Computed values

1. Si dangling bond back-bonded to two C and one O near the SiO2/3C-SiC(001) interface, 0.8 Å into the 3C-SiC from interface 1, total charge +1, reaction: Si-H + H on an anion → bare Si + H2: HISS (remark: one path at one site in one model; a higher saddle may be missing; the same calculation in HSE06 missed its lab check) energy of the transition state relative to the neutral dangling bond alone, H2 in the gas and a hole at the valence edge of 3C-SiC -0.97 eV